Computed values

We ran DFT-r2SCAN on the Ni(In) defect in tetragonal ordered In0.5Al0.5P (P-4m2, tetragonal) and found that its net atomic charge of Ni from Bader analysis, defect charge state -1 is 0.50 e and its net atomic charge of Ni from Bader analysis, defect charge state -2 is 0.31 e.